Simulation summary

Formula, Space group, Method, Remark, Atomic volume [Å³/atom]
Pt7Au, Fm-3m, PET-OMat-S (machine-learned potential), -, 15.8
Li2CaSi, F-43m, r2SCAN, -, 19.9
Ti6MoSn, Pm-3, HSE06, -, 17.2
SnCd4S2Te3, R3m, PBEsol+D3(BJ), -, 30.8
Cd4S3Se, Cm, PET-OMat-S (machine-learned potential), -, 27.1
BaCaCdTe3, Cmcm, r2SCAN, -, 35.1
CuSi2P3, Imm2, PET-OMAD-S (machine-learned potential), -, 17.7
PbSn3Se4, Cmmm, PBEsol, -, 26.8
Zr2CSi, Pmn2_1, PET-OMat-S (machine-learned potential), doubtful: it relaxed to a cell whose proportions differ from the given one's by over 8%, 16.7
TaNb3P4, Cm, r2SCAN, -, 15.9
ScAsO4, Pbcn, PBEsol, -, 10.6
SrPtP, P-6m2, PET-OMAD-S (machine-learned potential), -, 21.4